Task: estimate the AM05 result for a Cd substitutional on Al (site 7 of 7) in Cu$_{5}$Al$_{11}$ in P4mm, no. 99 (9.09% Cd-doped).
Answer: density of states N(E) averaged over approximately E$_{F}$ ± 0.4 eV 0.342 states/eV per atom